CuGa$_2$Ta [P4/mmm, No. 123] by r²SCAN → shear modulus 85 GPa, Young's modulus 217 GPa